Formula	Symmetry	System	measured	Theory	Remark	Result
Ag2TcCl6	No. 148	-	-	HSE06	-	computed VBM–CBM gap 2.62 eV
Mg5SeS4	I4/mmm	-	-	AMSET without the carriers' screening of phonons (r2SCAN's bands fitted to HSE06's, with spin-orbit coupling)	-	relative contribution of polar optical phonons to hole scattering in the pure crystal at 300 K 91 %; AMSET peak σS² along the most favorable axis divided by σS² along the least favorable axis at equal p-type doping and 300 K 3.2; maximum p-type power factor along the best axis at 300 K from AMSET 4.8 μW/(cm K²); AMSET electrical conductivity at 300 K for a hole concentration of 10¹⁹ cm⁻³ 15 S/cm; μh (p = 10¹⁹ cm⁻³, 300 K, AMSET) 9 cm²/Vs
η-Zr3Zn3O	-	-	-	PBEsol	-	computed VBM–CBM gap 0.00 eV
tetragonal Pt3Al	No. 127	-	-	r2SCAN	-	spin polarization of the current (negative for minority spin) 0.00 %; minimum plasma energy ħω_p over all directions 3.36 eV; largest plasma energy ħω_p along any direction 4.08 eV; electron mean free path–resistivity product λρ_0 14.3 10⁻¹⁶ Ω m²; resistivity × electron MFP, best axis 12.8 10⁻¹⁶ Ω m²; ρλ along the worst axis 18.7 10⁻¹⁶ Ω m²
Y4N3	R-3m	-	-	r2SCAN+D4	-	layer exfoliation energy 142.7 meV Å⁻²; exfoliation energy E_exf (dispersion term omitted) 131.30 meV Å⁻²
SrLu2O4	No. 63	temperature: 300, grain: 20, mass of: Lu, mass: 45.0	-	Boltzmann equation in r2SCAN, with Lu's mass set to 45	-	r2SCAN Boltzmann-transport lattice thermal conductivity κ_lat at 300 K, averaged over x, y and z, with the mass of one element artificially changed 9.84 W/m·K; maximum directional κL at 300 K from the r2SCAN phonon Boltzmann transport equation with one element's mass modified 14.05 W/m·K; lattice thermal conductivity along the least conductive direction at 300 K (BTE, r2SCAN, one element's atomic mass modified) 7.60 W/m·K; lattice thermal conductivity anisotropy κ_max/κ_min at 300 K with one element's mass changed (BTE, r2SCAN) 1.85; r2SCAN BTE isotope-pure κph at T = 300 K, averaged over directions, with one element assigned a different mass 9.87 W/m·K; r²SCAN BTE mode-averaged phonon linewidth normalized by frequency at 300 K with mass substitution on one element 1.52 %
Cu2BeSiTe4	No. 82	temperature: 600, bands: hse06, carriers: holes, doping: 19	-	derived from AMSET without the carriers' screening of phonons (r2SCAN's bands fitted to HSE06's, with spin-orbit coupling), and from the phonons' Boltzmann equation (r2SCAN+rVV10)	-	ZT_max (p-type, T = 600 K, κph scaled from 300 K) 0.3
V13Re2	No. 2	(01-1) surface	-	r2SCAN	-	surface energy σ 2.90 J m⁻²
TlBrF	No. 127	-	-	r2SCAN	-	computed VBM–CBM gap 1.70 eV
CuGePS	R3m	-	-	HSE06	-	magnetic moment per atom 0.00 μ_B/atom
Ba4SI3	No. 13	-	-	PBEsol	-	formation energy per atom -1.59 eV/atom
Y3As2S	No. 71	-	-	r2SCAN+rVV10	-	magnetic moment per atom 0.00 μ_B/atom
InGaN2	No. 26	elements: metals	-	HSE06	-	lowest antisite pair formation energy 0.14 eV
Mg3MoN4	No. 31	-	-	r2SCAN	-	electronic part of the relative permittivity (εel) 4.88; lowest optical phonon frequency at Γ 150 1/cm; maximum phonon frequency ω_max at Γ (with NAC) 882 1/cm; average polar-mode frequency ⟨ω⟩ 429 1/cm
Sc4Pd2In5	No. 10	(30-1) surface	-	r2SCAN	-	surface energy σ 1.21 J m⁻²
CaY2Ge4O12	No. 125	element: O	-	the Bethe-Salpeter equation for an X-ray absorption spectrum (on r2SCAN's bands)	at one of O's 2 sites	σ_abs at the first O K-edge XAS peak (BSE) 1.38 Mb
Li2Cd5O5	No. 38	(102) surface	-	r2SCAN	-	surface energy σ 0.94 J m⁻²
CrB-type YGe	Cmcm	(111) surface	-	r2SCAN	-	vacuum work function 3.74 eV
hexagonal close-packed Pd	-	-	Pd (Fm-3m): shear modulus 48 GPa (polycrystal, 298 K); Pd (fcc, Fm-3m): Young's modulus 117 GPa	r2SCAN	-	G 51 GPa; Young's modulus 141 GPa
Mg3MoO6	No. 148	temperature: 300	-	r2SCAN	-	largest eigenvalue of κ_lat (r2SCAN, phonon BTE, T = 300 K) 3.38 W/m·K; average lattice thermal conductivity κL at 300 K without isotope scattering (Boltzmann transport equation, r2SCAN) 3.28 W/m·K; relative weight of four-phonon processes in the scattering of heat-conducting phonons at 300 K (r2SCAN Boltzmann transport) 8.8 %; phonon mean-free-path at a normalised accumulated thermal conductivity of 0.5 at 300 K (Peierls–Boltzmann equation, r²SCAN) 20.7 nm; lattice contribution to the thermal conductivity along a at 300 K (Boltzmann transport, r2SCAN functional) 3.38 W/m·K; κph(300 K) parallel to b from the Peierls–Boltzmann equation at the r²SCAN level 3.38 W/m·K
NbOsB	No. 55	-	-	r2SCAN	-	magnetic moment per atom 0.00 μ_B/atom
Cd4ZnSe5	No. 160	-	-	r2SCAN	-	computed VBM–CBM gap 1.07 eV
HfTi3N	No. 6	spin-orbit: if heavy	-	Eliashberg theory (on r2SCAN's linear response, with PBEsol's spin-orbit correction)	-	isotropic Eliashberg Tc 0.0 K; Tc (anisotropic Eliashberg, r2SCAN, any SOC correction included) 0.0 K; λ 0.22; Allen-Dynes logarithmic average frequency ωln (r2SCAN, any SOC correction included) 23.2 meV; Sommerfeld constant from r2SCAN with any spin-orbit coupling correction included 6.18 mJ/(mol K²); product λ⟨ω²⟩ of EPC constant and mean square phonon frequency in r2SCAN, with any SOC correction 196 meV²
Fe2Pt	No. 141	-	-	r2SCAN	-	calculated density 12.69 g/cm3; energy relative to competing phases 34 meV per atom; atomization energy per atom 5.22 eV/atom; total density of states (TDOS) at EF 0.64 per eV per atom